Computed values

tetragonal Sn(110)/hexagonal Hf(0001) interface, coincidence cell 2 by r2SCAN+rVV10 → separation work 2.86 J/m^2, shortest interatomic distance across the interface 2.94 Å, work function difference (film minus the substrate) -0.100 eV
rhombohedral Zr3O(10-11)/fluorite-type HgF2(100) interface by r2SCAN+rVV10 (remark: this method failed a lab check: work of separation) → separation work 6.24 J/m^2
bcc Nb(110)/monoclinic YTaO4(010) interface by r2SCAN+rVV10 (remark: this method failed a lab check: work of separation) → separation work 1.66 J/m^2
W(110) coating on TaN-terminated Ta2N(−12−11) by r2SCAN+rVV10 → ideal work of separation (W_sep) 4.82 J/m^2, work of adhesion (lesser of the work of separation and twice the metal surface energy) 4.82 J/m^2, contact angle 76.5 °, vertical distance across the interface 2.28 Å
cubic SrTe(100)/monoclinic HfO2(11-1) interface by r2SCAN+rVV10 → separation work 0.624 J/m^2, shortest interatomic distance across the interface 2.42 Å, dipole potential step across the interface -0.376 eV
fcc Al(100)/orthorhombic ScGe2(010) interface by r2SCAN+rVV10 → separation work 2.38 J/m^2, shortest interatomic distance across the interface 2.46 Å, work function difference (film minus the substrate) -0.716 eV
body-centered tetragonal In(101)/NaTl-type LiGa(111) interface by r2SCAN+rVV10 → separation work 1.08 J/m^2, shortest interatomic distance across the interface 2.75 Å, work function difference (film minus the substrate) 0.839 eV
Fm-3m BaS(100) on Pna21 CdP2(010) by r2SCAN+rVV10 → separation work 0.570 J/m^2, shortest interatomic distance across the interface 2.50 Å, dipole potential step across the interface -1.05 eV